Q: What does PBEsol give for a slab cut parallel to the (100) plane of barium platinum silicide (BaPt4Si4) (~13 Å thick, indexed on the ordered crystal's axes)?
A: The N(E) within ~0.2 eV of E_F is 0.368 states/eV per atom.

Q: What does HLE17 give for a Bi substitutional on Ca (Bi_{Ca}) in a sheet of CaMgSbI (site fraction 1/8) (remark: doubtful: the moment doesn't fit the electron count, so bands are partly filled on this k-mesh)?
A: The computed largest spacing between adjacent energy levels near the Fermi level is 1.106 eV and the computed E_LUMO − E_HOMO is 0.000 eV.

Q: What does optB88-vdW give for a N substitutional on S (N_{S}) (site 1 of 6) in TaMoS3Te [Pm, #6] (site fraction 1/12)?
A: The N(E) within ~0.4 eV of E_F is 0.424 states/eV per atom.

Task: estimate the PBEsol result for magnesium zirconium oxide (MgZrO3) [Pnma, #62].
Answer: cell volume per atom 11.4 Å³/atom

Q: What does TM give for a neutral Y-site vacancy (V_{Y}) in yttrium scandium gallium nitride (Y2Sc2GaN5) [R-3m, #166] (30 atoms per supercell) (remark: doubtful: the moment doesn't fit the electron count, so bands are partly filled on this k-mesh)?
A: The net spin magnetic moment per cell is 1.864 Bohr magnetons and the largest local spin magnetic moment μ_spin is 0.239 Bohr magnetons.

Q: What does HSE06 give for intermetallic Au4In(1 0 0) surface [I4/m, #87] (t_film = 9.9 Å)?
A: The WF is 4.62 eV.

Task: estimate the PBEsol+U result for a Cu substitutional on Mg (Cu_{Mg}) in Mg2Cd3S4Te [I-4m2, #119] (25% Cu-doped).
Answer: net spin magnetic moment per cell 0.919 Bohr magnetons and largest local spin magnetic moment μ_spin 0.265 Bohr magnetons

Q: What does PET-MAD-S 1.6 (machine-learned potential) give for a Ti substitutional on Zr (Ti_{Zr}) in Hf4ZrC4N [R3m, #160] (site fraction 1/4)?
A: The substitutional energy is 0.34 eV.